| Compound | Symmetry | Case | Theory | Remark | Result |
|---|---|---|---|---|---|
| YCd2 | P6/mmm | - | PW91 | - | electronic DOS in a window of about ±0.2 eV centered on the Fermi energy 0.729 states/eV per atom; mean magnitude of the group velocity on the Fermi surface 5.233 10⁵ m/s |
| AgCuCl2 | P3m1 | at 2 GPa | DFT (PBE) | without LO-TO splitting | maximum zone-center phonon frequency (no LO-TO splitting) 263 cm^-1 |
| ZrSnSe4 | I-4 | - | RPBE | - | electron effective mass 0.69 m_e |
| HfMnO2Br2 | Cmm2 | - | r2SCAN+rVV10 | - | calculated E_gap 2.6 eV |